LAK on r2SCAN geometries gives an O atom (bonded to 1 Ga and 3 Zn; to 1 Ga and 2 Zn without the defect; 2.46 Å from the defect) at interstitial H (charge -1; as H on metal; nearest metals Zn at 1.7 Å, Zn at 1.7 Å, Zn at 2.4 Å, Zn at 2.5 Å and Zn at 3.0 Å) in amorphous InGaZnO4 quenched at 270 K/ps (remark: such values missed their lab check; a learned potential made the glass; usually not the lowest form at this charge) a quadrupole coupling C_Q of ¹⁷O of -3.45 MHz.
HSE06 ΔSCF on r2SCAN+rVV10 geometries predicts that an O atom (in Cl2HOSi; bonded to H and Si; accepting an H bond from O, donating an H bond to O) of the adsorbed product of the step O-SiCl3* + H2O → O-SiCl2(OH)* + HCl (earlier: SiCl4 binds at O-H and loses Cl as HCl) on (101) surface of α-cristobalite SiO2 with a single-silanol density of 4.9 nm⁻² (areal coverage of 0.61 per square nanometer) (remark: not checked against measurements; the product may have lower forms) has a core-level O 1s binding-energy shift (relative to O bonded to 2 H in gaseous H2O) of -1.37 eV.
r2SCAN ΔSCF predicts that a complex of Sn replacing Hf and an interstitial N atom in baddeleyite-type HfO2 (charge -3, on the O site with 3 Hf at 2.04 to 2.14 Å, atom: N with 3 Hf at 2.12 to 2.24 Å, 1 Sn at 2.14 Å and 5 O at 2.45 to 2.74 Å, part of the defect) (remark: such values missed their lab check) has a core-level N 1s binding-energy shift (relative to N on O's site at charge -1) of -0.65 eV, an initial-state part of the N 1s shift (relative to N on O's site at charge -1) of -0.46 eV and a final-state (screening) part of the N 1s shift (relative to N on O's site at charge -1) of -0.19 eV.